Computed values

At the r²SCAN+U shifted to the HSE06 gap level, Ni3TiSn2(PO4)6 (R3) shows a refractive index at long wavelengths of 1.78, an electronic permittivity of 3.17, a refractive index at 589 nm of 1.82, a birefringence at long wavelengths of 0.067, a birefringence at 589 nm of 0.071 and a Abbe number of 28.